According to SevenNet-l3i5 (machine-learned potential), ordered ZnS0.5Te0.5 (R3m) has an E_f of -0.6 eV per atom. At the DFT (r2SCAN) level, Au3AlSbBi (P21/m) (remark: doubtful: it includes the strain energy of another functional's geometry) shows an E_f of -0.1 eV per atom. According to rSCAN, Al2SbBi (P-4m2) (remark: doubtful: it includes the strain energy of another functional's geometry) has an E_f of -0.2 eV per atom. At the DFT (r2SCAN) level, AlB3NP3 (Pm) shows an E_f of -0.2 eV per atom. According to RPA@r²SCAN, LaAu3Al2 (P6/mmm) has an E_f of -0.6 eV per atom. According to r²SCAN+rVV10, RhNi3Ag2 (Amm2) (remark: doubtful: it includes the strain energy of another functional's geometry) has an E_f of 0.3 eV per atom. At the rMS-RPBEl level, W2VSnS8 (P3m1) (remark: doubtful: it includes the strain energy of another functional's geometry) shows an E_f of -0.4 eV per atom. According to MACE-MPA-0 (machine-learned potential), In4NAs2Sb (R3m) has an E_f of 0.1 eV per atom. According to hybrid DFT (HSE06), Nb2MoAl7Co (Cm) has an E_f of -0.3 eV per atom. According to PET-OMAD-S (machine-learned potential), Cu3BrI2 (Imm2) has an E_f of -0.3 eV per atom. At the LAK level, ordered Ga0.5Al0.5P0.75Sb0.25 (Cm) (remark: doubtful: it includes the strain energy of another functional's geometry) shows an E_f of -0.5 eV per atom. According to PBEsol+D3, Na2LiCa6N3S3 (C2/m) (remark: doubtful: it includes the strain energy of another functional's geometry) has an E_f of -1.5 eV per atom. According to PET-MAD-S 1.6 (machine-learned potential), InSb3S2Se2Te2 (Cm) (remark: doubtful: it includes the strain energy of another functional's geometry) has an E_f of -0.3 eV per atom. According to DFT (PBEsol), AuBSe2 (I-42d) has an E_f of 0.1 eV per atom. According to PBEsol+D3(BJ), MgBeSnPbAs4 (P1) (remark: doubtful: it includes the strain energy of another functional's geometry) has an E_f of -0.1 eV per atom. According to OFR2, Ba2Pt2Pd2P3 (I-4m2) has an E_f of -0.9 eV per atom.